Sr2F3Cl in R3m by GGA-PBEsol (remark: doubtful) -> reciprocal of the direction-averaged inverse hole effective mass 2.617 mₑ
CaBPF₁₀ in P6̄2m, No. 189 by GGA-PBE -> calculated band gap Eg 7.21 eV
NaF in P6₃/mmc, No. 194 by GGA-PBEsol -> Voigt–Reuss–Hill shear modulus 13.20 GPa, VRH Young's modulus 35.54 GPa, energy relative to the rock-salt phase 46.92 meV/atom, Poisson's ratio νH in the Hill approximation 0.346; vs observed: NaF (Fm-3m): shear modulus 31 GPa (polycrystal, 298 K), Young's modulus 76 GPa, Poisson's ratio 0.24
Cr3MnS4 in P2/m by DFT-LDA (remark: not the ground state) -> net spin moment 1.10 μB per atom